[PBEsol+DMFT] CrFe2Rh (space group I-4m2): max. long-lived d moment (PM state) = 1.174 μB, max. d-shell μ_inst = 2.240 μB, quasiparticle mass renormalization = 2.298
[PBEsol+DMFT] Mg2CrN3 (space group C2/c): max. long-lived d moment (PM state) = 1.018 μB, max. d-shell μ_inst = 1.923 μB, quasiparticle mass renormalization = 3.312
[PBEsol+DMFT] Co2AgGe4 (space group R-3m): max. long-lived d moment (PM state) = 0.091 μB, max. d-shell μ_inst = 1.337 μB, quasiparticle mass renormalization = 1.175
[PBEsol+DMFT] NiWO4 (space group P2/c): max. long-lived d moment (PM state) = 1.850 μB, max. d-shell μ_inst = 1.895 μB
[PBEsol+DMFT] Pd12Ag3Sn (space group P4/mmm): max. long-lived d moment (PM state) = 0.105 μB, max. d-shell μ_inst = 0.681 μB, quasiparticle mass renormalization = 1.135
[PBEsol+DMFT] Co4Ga (space group I4/m), -2.4% biaxial strain in the (001) plane: max. long-lived d moment (PM state) = 0.549 μB, max. d-shell μ_inst = 1.520 μB, quasiparticle mass renormalization = 1.924
[PBEsol+DMFT] Co4Ni (space group Immm), -1% biaxial strain in the (100) plane: max. long-lived d moment (PM state) = 0.755 μB, max. d-shell μ_inst = 1.602 μB, quasiparticle mass renormalization = 2.107
[PBEsol+DMFT] trirutile WV2O6, +1.5% uniaxial strain along [100], other dimensions held: max. long-lived d moment (PM state) = 1.910 μB, max. d-shell μ_inst = 2.151 μB